DFT results

Calculations on the hexagonal BN(0001)/trigonal Ge2Sb2Te5(0001) interface with r2SCAN+rVV10 yield an interface separation energy of 0.291 J/m², a shortest interatomic distance across the interface of 3.66 angstrom and an interfacial dipole shift of -0.235 eV.